Computed values

r²SCAN+rVV10 on rescaled rev-vdW-DF2 geometries predicts that C in place of one Al atom in the top plane of the Al-terminated NiAl(100) surface (C relaxes off the site) (remark: the same calculation in rev-vdW-DF2 missed its lab check on pure metals; reference state: a host atom moved far off its site; reference state: metastable, as a structure with a displaced host atom lies lower) has an E_seg (vs. equivalent site 5.7 Å deep, negative when this site is preferred) of -2.73 eV. r²SCAN+rVV10 on rescaled rev-vdW-DF2 geometries predicts that Nb in place of one Ni atom 0.7 Å below the Ni-terminated δ-Ni2Si(100) surface (axes b < a < c) (remark: the same calculation in rev-vdW-DF2 missed its lab check on pure metals; a host atom moved far off its site; reference state: a whole plane shifted sideways, so it may depend on the slab's size) has an E_seg (vs. equivalent site 3.8 Å deep, negative when this site is preferred) of -0.03 eV. RPBE on r²SCAN geometries gives Ru on Pt's site at the top of the slip by 1/6[11-2] on (111) in Pt (Fm-3m) (remark: not checked against measurements; this method finds another magnetic state) an E_seg at the site nearest the fault plane, negative for binding of 0.032 eV and a minimum segregation energy among sites near the fault, negative if attractive of -0.032 eV.